DFT results

parallel bilayer of GaSe-type AlS on GaS sliding from AbbA BccB to AbbA CaaC stacking, anion positions in capital letters, lowest plane first, strained to remove the lattice mismatch / r²SCAN+rVV10 (remark: not checked against measurements) / sliding barrier (out of AbbA CaaC stacking): 12.21 meV per unit cell / sliding barrier per area (out of AbbA CaaC stacking): 1.108 meV/Å² / sliding barrier (out of AbbA BccB stacking): 12.17 meV per unit cell
bilayer of α-In2Se3-type In2Te3 (fourfold side up) on α-In2Se3-type In2Te3 (fourfold side down) sliding from AbBcA BaCcB to AbBcA CbAaC stacking, sites labeled bottom to top, uppercase for anions and lowercase for cations / DFT (LDA) (remark: not checked against measurements; a layer's own planes slip at some shifts, so it may keep its form only by symmetry; a change to the β form may be easier than sliding) / activation energy for interlayer sliding: 37.76 meV per unit cell / interlayer slip barrier per unit interface area: 2.398 meV/Å²
bilayer of α-In2Se3-type Al2Se3 (fourfold side down) sliding from AbBcA BaAcB to AbBcA CbBaC stacking, sites labeled bottom to top, uppercase for anions and lowercase for cations / rev-vdW-DF2 (remark: not checked against measurements; rough, as the gap is nearly or fully closed; sensitive to the choice of valence shells; a change to the β form may be easier than sliding) / sliding barrier (out of AbBcA BaAcB stacking): 15.79 meV per unit cell / sliding barrier per area (out of AbBcA BaAcB stacking): 1.286 meV/Å² / sliding barrier (out of AbBcA CbBaC stacking): 13.88 meV per unit cell
a parallel bilayer of GaSe sliding from AbbA BccB to AbbA CaaC stacking, under a vertical pressure of 1 GPa, sites lettered from the bottom, anions in capitals / rev-vdW-DF2 (remark: not checked against measurements; sensitive to the choice of valence shells) / activation energy for interlayer sliding: 23.47 meV per unit cell / interlayer slip barrier per unit interface area: 1.894 meV/Å² / interlayer shear strength: 435 MPa